DFT results

Calculations on the etch step *GaCl + Cl2(g) → *GaCl-Cl + Cl (on 1 P), where Cl is shared with Ga (Cl2 splitting its Cl-Cl bond; once the site has reacted with 1 Cl2) on clean GaP(110) (A_cell = 1.25 nm²) with r2SCAN+rVV10 (remark: the molecule first splits at other atoms; the saddle covers only a later part of the step; charges from the smooth valence density) yield a sum of the Bader charges of the atoms from the gas phase at the TS of -1.17 e.